Mg3Ir2CdSi2 (Cm) was studied in PBEsol, where its volume equals 16.6 Å³/atom.

A neutral O monovacancy (V<sub>O</sub>) (4-fold site) in In<sub>6</sub>ReO<sub>12</sub> (R-3, #148) (38-atom host supercell) was studied in EV93, where its net spin moment of the cell equals 1.999 μB and its largest spin moment on one atom equals 0.803 μB.

An As atom occupying an Al lattice site (As<sub>Al</sub>) (3-fold site) in D011 NiAl<sub>3</sub> (1 of 24 replaced) was studied in PBEsol, where its substitution energy equals 0.66 eV.

Within HSE06, the Zr<sub>2</sub>CoGe (001) surface (P2<sub>1</sub>/m, #11) (film thickness 6.9 Å) is found to have a density of states within about 0.2 eV of the Fermi level of 0.577 states/eV per atom.

ordered Cd<sub>0.4</sub>Zn<sub>0.6</sub>S<sub>0.4</sub>Te<sub>0.6</sub> (R3m, #160) was studied in HSE06, where its volume equals 27.6 Å³/atom.

Within HISS, the TiNb<sub>10</sub> (001) surface (C2/m, #12) (film thickness 18.5 Å) (remark: doubtful: it includes the strain energy of another functional's geometry) is found to have a surface energy of 2.71 J/m2.

Within LDA, BaPbCa2SbBiS (I4mm) is found to have a volume of 31.8 Å³/atom.

the Sc<sub>2</sub>RuBi (110) surface (P4/mmm, #123) (film thickness 6.9 Å) was studied in r²SCAN, where its calculated band gap equals 0.00 eV.

A (0001) film of TaAlSi (thickness: approx. 11 Å) was studied in MS0, where its work function equals 3.94 eV.

Within BEEF-vdW, an Au atom occupying a Pd lattice site (Au<sub>Pd</sub>) (site 1 of 4) in CoPdNi (P3m1, #156) (25% Au doping) is found to have a density of states within about 0.4 eV of the Fermi level of 1.221 states/eV per atom, a spin polarisation near the Fermi level of -65.27 % and a largest spin moment on one atom of 1.820 μB.

A neutral O monovacancy (V<sub>O</sub>) (site 2 of 7) in BaCuP<sub>2</sub>O<sub>7</sub> (P-1, #2) (44-atom host supercell) was studied in r²SCAN, where its calculated gap between filled and empty levels equals 0.655 eV.

Within HSE06, the ordered Cd<sub>0.8</sub>Zn<sub>0.2</sub>S (010) surface (Imm2, #44) (film thickness 10.2 Å) is found to have a mean distance to the nearest neighbour of 2.436 Å, a distance between the film's outermost nuclei of 8.490 Å and a shortest distance between two atoms of 2.353 Å.

the BaHfSe<sub>3</sub> (110) surface (Cmcm, #63) (film thickness 10.0 Å) was studied in PBEsol, where its surface energy equals 0.34 J/m2.

Ta<sub>5</sub>VSi<sub>2</sub> (P-4m2, #115) was studied in PET-OMat-S (machine-learned potential), where its elastic Debye temperature equals 323.5 K.

TiCu<sub>2</sub> (Cmcm, #63) was studied in MS-PBEl, where its density of states within about 0.4 eV of the Fermi level equals 0.543 states/eV per atom.

Within PBEsol+SOC, S substituting for B in Co20Al3B6 (Fm-3m) (1 in 6) is found to have a density of states within about 0.4 eV of the Fermi level of 1.077 states/eV per atom, a net spin moment of the cell of 15.46 μB, a largest spin moment on one atom of 1.141 μB and a largest orbital moment on one atom, in size of 0.056 μB.